{"compound": "missing O atom near the interface of amorphous Y₂O₃ with amorphous SiO₂", "system": "distance to interface 1 = 0.2 Å, in a-SiO₂, nearest neighbors 2 × Si, 1 × Y", "method": "HSE06", "remark": "one site in one model; a metastable level; not converged with the cell's size; this method missed its lab check; includes rebonding", "vertical charge transition level above the VBM of amorphous Y₂O₃ (charge +2 → +1) [eV]": 4.72, "reorganization energy in the final charge state, q = +2 → +1 [eV]": 2.60, "total mass-weighted displacement, +2/+1 [amu^½ Å]": 10.7}